{"formula": "orthorhombic strontium zirconium oxide (SrZrO3)", "sg": "Cmcm, no. 63", "case": "at a pressure of 2.5 GPa", "xc": "r²SCAN", "remark": "doubtful", "hole mass (harmonic mean over directions) [m_e]": 1.821}
{"formula": "orthorhombic ordered Ba1.5Sr0.5VO4", "sg": "Amm2, no. 38", "xc": "v2-sregTM", "density of states within about 0.4 eV of the Fermi level [states/eV per atom]": 0.293, "spin polarisation near the Fermi level [%]": 91.89, "largest spin moment on one atom [μB]": 0.967}